| compound | system | functional | remark | initial-state In 1s binding-energy shift (relative to its element's mean in the defect-free film) [eV] | initial-state In 1s binding-energy shift (relative to the same atom without the defect) [eV] |
|---|---|---|---|---|---|
| amorphous InGaZnO4 (cooled at 270 K/ps) | In atom (bonded to 5 O; 3.58 Å from the defect) at an O vacancy holding one H (charge -1; as H on metal; the missing O was bonded to 2 In and 1 Ga; nearest metals In at 1.8 Å, Ga at 2.1 Å, In at 2.4 Å, In at 3.5 Å and Ga at 3.5 Å) | r2SCAN meta-GGA | not checked against measurements; a learned potential made the glass; it may ionize in a larger cell; metals trap two of the electrons, and in HSE06 such forms are almost never as stable as charge +1; without the cell's charged background, about 0.2 eV higher per unit of positive charge; with the core hole its sign may differ | -0.18 | -0.16 |
| amorphous In-Ga oxide (In:Ga = 3:1) | In atom (bonded to 6 O; to 7 O without the defect; 3.25 Å from the defect) at an O vacancy holding one H (charge -1; as H on metal; the missing O was bonded to 2 In and 1 Ga; nearest metals In at 2.0 Å, In at 2.0 Å, In at 3.4 Å, In at 3.4 Å and In at 3.5 Å) | r2SCAN meta-GGA | not checked against measurements; a learned potential made the glass; metals trap two of the electrons, and in HSE06 such forms are almost never as stable as charge +1; without the cell's charged background, about 0.2 eV higher per unit of positive charge; with the core hole its sign may differ | 0.05 | -0.08 |
| amorphous phase of In-Ga-Zn-O with 3:1:2 cation stoichiometry | In atom (bonded to 5 O; to 6 O without the defect; 2.46 Å from the defect) at an O vacancy holding one H (charge +1; as H on metal; the missing O was bonded to 3 In and 1 Zn; nearest metals Zn at 1.7 Å, In at 2.2 Å, In at 2.5 Å, In at 2.6 Å and In at 3.4 Å) | r2SCAN meta-GGA | not checked against measurements; a learned potential made the glass; includes a lasting rearrangement of the glass; without the cell's charged background, about 0.2 eV higher per unit of positive charge; with the core hole its sign may differ | 0.03 | 0.29 |
| amorphous In-Ga-Zn oxide (In:Ga:Zn = 5:1:6) | In atom (bonded to 5 O and 1 H; to 6 O without the defect; 2.08 Å from the defect) at an O vacancy holding two H (charge 0; as two H on metals; the missing O was bonded to 3 In; nearest metals In at 2.0 Å, In at 2.4 Å, In at 2.5 Å, In at 2.6 Å and In at 3.1 Å) | r2SCAN meta-GGA | not checked against measurements; a learned potential made the glass; includes a lasting rearrangement of the glass; with the core hole its sign may differ | 0.01 | 0.30 |
| amorphous phase of In-Ga-Zn-O with 2:1:1 cation stoichiometry | In atom (bonded to 5 O and 1 H; to 6 O without the defect; 2.05 Å from the defect) at an O vacancy holding one H (charge -1; as H on metal; the missing O was bonded to 4 In; nearest metals In at 1.9 Å, In at 2.4 Å, In at 2.7 Å, In at 2.9 Å and In at 3.5 Å) | r2SCAN meta-GGA | not checked against measurements; a learned potential made the glass; it may ionize in a larger cell; metals trap two of the electrons, and in HSE06 such forms are almost never as stable as charge +1; without the cell's charged background, about 0.2 eV higher per unit of positive charge; with the core hole its sign may differ | 0.38 | 0.20 |
| amorphous phase of In-Ga-Zn-O with 4:1:1 cation stoichiometry | In atom (bonded to 5 O; 2.56 Å from the defect) at interstitial H (charge +1; as a hydroxyl; nearest metals In at 2.4 Å, In at 2.6 Å, In at 2.7 Å, Zn at 2.7 Å and In at 3.1 Å) | r2SCAN meta-GGA | not checked against measurements; a learned potential made the glass; without the cell's charged background, about 0.2 eV higher per unit of positive charge; with the core hole its sign may differ | 0.18 | 0.35 |
| non-crystalline In2O3 | In atom (bonded to 7 O; 3.60 Å from the defect) at an O vacancy holding one H (charge +1; as H on metal; the missing O was bonded to 3 In; nearest metals In at 1.9 Å, In at 2.0 Å, In at 2.9 Å, In at 3.6 Å and In at 3.7 Å) | r2SCAN meta-GGA | not checked against measurements; a learned potential made the glass; without the cell's charged background, about 0.2 eV higher per unit of positive charge; with the core hole its sign may differ | -0.01 | -0.01 |
| amorphous In-Ga-Zn oxide (In:Ga:Zn = 4:2:3) | In atom (with a share of the trapped electrons; neighbours O at 2.09, 2.11, 2.16 and 2.30 Å; nearest metal In at 2.80 Å; 2.07 Å from the defect) at an O vacancy holding one H (charge -1; as H on metal; the missing O was bonded to 2 In and 1 Zn; nearest metals In at 1.7 Å, In at 2.1 Å, Zn at 2.1 Å, In at 3.4 Å and In at 3.5 Å) | r2SCAN meta-GGA | not checked against measurements; a learned potential made the glass; metals trap two of the electrons, and in HSE06 such forms are almost never as stable as charge +1; without the cell's charged background, about 0.2 eV higher per unit of positive charge; with the core hole its sign may differ | 0.12 | 0.31 |
| amorphous phase of In-Ga-Zn-O with 10:1:1 cation stoichiometry | In atom (bonded to 6 O; 3.17 Å from the defect) at interstitial H (charge -1; as a hydroxyl; nearest metals In at 2.6 Å, Zn at 2.6 Å, In at 2.7 Å, In at 2.8 Å and Zn at 2.9 Å) | r2SCAN meta-GGA | not checked against measurements; a learned potential made the glass; it may ionize in a larger cell; metals trap two of the electrons, and in HSE06 such forms are almost never as stable as charge +1; without the cell's charged background, about 0.2 eV higher per unit of positive charge; with the core hole its sign may differ | -0.58 | -0.35 |
| amorphous In-Zn oxide (In:Zn = 2:1) | In atom (bonded to 5 O; 2.97 Å from the defect) at interstitial H (charge -1; as H on metal; nearest metals In at 1.9 Å, In at 1.9 Å, In at 3.0 Å, In at 3.1 Å and In at 3.4 Å) | r2SCAN meta-GGA | not checked against measurements; a learned potential made the glass; the structure isn't a minimum in HSE06; usually not the lowest form at this charge; without the cell's charged background, about 0.2 eV higher per unit of positive charge; with the core hole its sign may differ | -0.12 | -0.03 |